Calculations on the Ge solute–vacancy exchange jump into a neighboring Al site of Al (aluminum) (space group Fm-3m) (d = 2.83 Å, Δ(x, y, z) = (0, 0.5, 0.5) in fractional coordinates) with PBEsol + a wind-force scattering model (remark: the same calculation in r2SCAN missed its lab check) yield an electron-wind coefficient K, the wind's effective charge times the resistivity (negative if pushed along the electron flow) (current along the jump) of -292 μΩ cm. With LAK + a wind-force scattering model, we obtain for the Mg solute–vacancy exchange jump into a neighboring Ta site of Ta (tantalum) (space group Im-3m) (d = 2.86 Å, Δ(x, y, z) = (0.5, 0.5, 0.5) in fractional coordinates) (remark: the same calculation in r2SCAN missed its lab check; its sign is often wrong in transition metals) an electron-wind coefficient K, the wind's effective charge times the resistivity (negative if pushed along the electron flow) (current along the jump) of 25 μΩ cm. Calculations on the Al solute–vacancy exchange jump into a neighboring Mo site of Mo (molybdenum) (space group Im-3m) (d = 2.73 Å, Δ(x, y, z) = (0.5, 0.5, 0.5) in fractional coordinates) with RPBE + a wind-force scattering model (remark: the same calculation in r2SCAN missed its lab check; its sign is often wrong in transition metals) yield an electron-wind coefficient K, the wind's effective charge times the resistivity (negative if pushed along the electron flow) (current along the jump) of 45 μΩ cm. Calculations on the Sn solute–vacancy exchange jump into a neighboring Ir site of Ir (iridium) (space group Fm-3m) (d = 2.72 Å, Δ(x, y, z) = (0, 0.5, 0.5) in fractional coordinates) with r2SCAN + a wind-force scattering model (remark: this method missed its lab check; its sign is often wrong in transition metals) yield an electron-wind coefficient K, the wind's effective charge times the resistivity (negative if pushed along the electron flow) (current along the jump) of 66 μΩ cm. With PBEsol + a wind-force scattering model, we obtain for a single Lu self-diffusion hop by the vacancy mechanism in LuSi (lutetium monosilicide) (space group Cmcm) (d = 3.58 Å, Δ(x, y, z) = (-0.5, 0.22, -0.5) in fractional coordinates) (remark: the same calculation in r2SCAN missed its lab check; its sign is often wrong in transition metals) an electron-wind coefficient K, the wind's effective charge times the resistivity (negative if pushed along the electron flow) (current along the jump) of -177 μΩ cm. Calculations on the jump of one solute Mo atom into a neighboring Ru vacancy in Ru (space group P63/mmc) (2.64 Å jump with fractional vector 0.33, 0.67, 0.5) with RPBE + a wind-force scattering model (remark: the same calculation in r2SCAN missed its lab check; its sign is often wrong in transition metals) yield an electron-wind coefficient K, the wind's effective charge times the resistivity (negative if pushed along the electron flow) (current along the jump) of 155 μΩ cm. Calculations on the Hf solute–vacancy exchange jump into a neighboring W site of W (tungsten) (space group Im-3m) (d = 2.74 Å, Δ(x, y, z) = (0.5, 0.5, 0.5) in fractional coordinates) with RPBE + a wind-force scattering model (remark: the same calculation in r2SCAN missed its lab check; its sign is often wrong in transition metals) yield an electron-wind coefficient K, the wind's effective charge times the resistivity (negative if pushed along the electron flow) (current along the jump) of 53 μΩ cm.